Computed values

Q: What does DFT-r2SCAN give for Al2 Cu1 Rh1 [Cmme]?
A: The imaginary dielectric function ε2 (interband only) at 0.5 eV is 2.8, the imaginary dielectric function ε2 (interband only) at 0.75 eV is 6.4, the imaginary dielectric function ε2 (interband only) at 1 eV is 14, the imaginary dielectric function ε2 (interband only) at 1.25 eV is 21, the imaginary dielectric function ε2 (interband only) at 1.5 eV is 28 and the imaginary dielectric function ε2 (interband only) at 2 eV is 29.

Q: What does DFT-r2SCAN give for Ga2 Gd3 In1 Mg3 [P-62m]?
A: The Gd 5d electron count per atom (filled states) is 2.2, the centre of gravity of the occupied Gd 5d states with respect to the Fermi energy is -1.88 eV, the Gd 4f electron count per atom (filled states) is 7.0, the centre of gravity of the occupied Gd 4f states with respect to the Fermi energy is -5.73 eV, the In 5s electron count per atom (filled states) is 1.4 and the centre of gravity of the occupied In 5s states with respect to the Fermi energy is -6.21 eV.

Q: What does DFT-r2SCAN give for BaSrIn6 [Pmm2]?
A: The volume-normalized absorption cross section of a small nanosphere in water (400–700 nm) is 12 μm²/μm³ and the volume-normalized absorption cross section of a small nanosphere in water (700–1350 nm) is 3.6 μm²/μm³.

Task: estimate the r2SCAN shifted to the HSE06 gap result for F1 La1 O1 [F-43m].
Answer: direct absorption edge (α = 10 μm⁻¹) 6.73 eV, absorption coefficient at 589 nm from direct transitions 0.00 per μm and ideal solar cell efficiency η (thickness L = 0.5 μm, direct absorption) 0.0 %

Task: estimate the DFT-r2SCAN result for Mg2 Sc1 Sn2 [Cmcm].
Answer: EFG tensor eigenvalue Vzz for Sc -0.22 ×10²¹ V/m², asymmetry parameter η of the Sc EFG tensor 0.10, magnitude of e²qQ/h at the Sc site 1.15 MHz and highest nuclear quadrupole resonance frequency of scandium 0.247 MHz

Task: estimate the r2SCAN+U result for F6 Fe1 Tl2 [P-1].
Answer: magnitude of ms(Fe) with SOC 4.04 μB and net spin moment with SOC 4.10 μB per formula unit

Task: estimate the DFT-r2SCAN result for Ti7Nb3Ga3Sb3 [P-62m].
Answer: Ti 3d electron count per atom (filled states) 3.0, centre of gravity of the occupied Ti 3d states with respect to the Fermi energy -1.50 eV, Nb 4d electron count per atom (filled states) 4.4, centre of gravity of the occupied Nb 4d states with respect to the Fermi energy -1.80 eV, Ga 4s electron count per atom (filled states) 1.2 and centre of gravity of the occupied Ga 4s states with respect to the Fermi energy -6.71 eV

Task: estimate the r2SCAN+U result for Mg2 Mn1 O3 [P-3m1].
Answer: slope of Eg versus pressure 28.4 meV/GPa, computed volume deformation potential of the band gap aV -4.64 eV, computed rate of change of the minimum vertical gap with the natural logarithm of volume -4.59 eV, d ln M/d ln V 0.09 and bulk modulus of elasticity 164 GPa